formula & symmetry & case & theory & minimum F-Os distance [angstrom] & off-center displacement of F from the vacancy at the nearest ideal Os site [angstrom] \\
\hline
osmium (Os) & P6₃/mmc, no. 194 & F bound to a monovacancy, F next to 3 Os & r2SCAN meta-GGA & 2.15 & 0.80 \\